Compound; Case; Theory; Remark; Nuclear quadrupole coupling constant C_Q of ⁷¹Ga [MHz]
amorphous InGaZnO4 of low density (5.53 g/cm³); "Ga atom (bonded to 4 O; 3.40 Å from the defect) at an O vacancy holding one H (charge -1; as H on metal; the missing O was bonded to 1 In, 1 Ga and 2 Zn; nearest metals Ga at 1.9 Å, Zn at 2.0 Å, In at 2.2 Å, Zn at 2.7 Å and Ga at 3.5 Å)"; LAK on r²SCAN geometries; "such values missed their lab check; a learned potential made the glass; it may ionize in a larger cell; metals trap two of the electrons, and in HSE06 such forms are almost never as stable as charge +1"; 11.6
amorphous form of Ga2O3; "Ga atom (bonded to 5 O; 3.55 Å from the defect) at interstitial H (charge -1; as H on metal; nearest metals Ga at 1.5 Å, Ga at 2.3 Å, Ga at 3.0 Å, Ga at 3.4 Å and Ga at 3.5 Å)"; LAK on r²SCAN geometries; "such values missed their lab check; a learned potential made the glass; usually not the lowest form at this charge; includes a lasting rearrangement of the glass"; 20.4